formula, symmetry, theory, DFT bandgap shift ΔE_g on going to the rocksalt phase [eV], volume change on transformation to the rock-salt structure [%]
wurtzite ZnTe, P63mc, the relaxation of a second structure type (r2SCAN+rVV10), -1.88, -17.8
wurtzite zinc sulfide, P6₃mc, the relaxation of a second structure type (r2SCAN), -2.65, -17.2
YN, P63/mmc, the relaxation of a second structure type (r2SCAN+rVV10), -0.53, -14.5
zinc blende gallium nitride, F4̄3m, the relaxation of a second structure type (r2SCAN), -1.01, -17.6